{"compound": "ferroelectric orthorhombic HfO₂", "system": "H in an interstitial position (Hᵢ), charge 0, spin 1/2, about C1 symmetry, nucleus: O with 1 H at 1.05 Å and 3 Hf at 2.12 to 2.32 Å, 1.05 Å from the atom with the most spin", "method": "HSE06", "remark": "this charge is never the stable one; the electron may be partly the host's own", "PAW-sphere p spin population of the atom [electrons]": 0.079}
{"compound": "β-Si₃N₄", "system": "Sb incorporated on the N sublattice (SbN), charge -1, spin 1/2, on the N site with 3 Si at a mean 1.74 Å, about Cs symmetry, nucleus: N with 3 Si at 1.73 to 1.77 Å, 3.09 Å from the atom with the most spin", "method": "HSE06", "remark": "this charge is never the stable one", "PAW-sphere p spin population of the atom [electrons]": 0.019}
{"compound": "alpha-quartz SiO₂", "system": "Y incorporated on the Si sublattice (YSi), charge 0, spin 1/2, about C1 symmetry, nucleus: O with 2 Si at 1.60 to 1.61 Å, 2.6 Å from the atom with the most spin", "method": "HSE06", "PAW-sphere p spin population of the atom [electrons]": 0.042}
{"compound": "alpha-Al₂O₃", "space_group": "R-3c, rhombohedral", "system": "N in an interstitial position (Nᵢ), charge +1, spin 1, about C1 symmetry, nucleus: O with 4 Al at 1.89 to 1.99 Å, 2.47 Å from the atom with the most spin", "method": "HSE06", "remark": "a lower, rearranged state exists; the ground state is unsure", "PAW-sphere p spin population of the atom [electrons]": 0.030}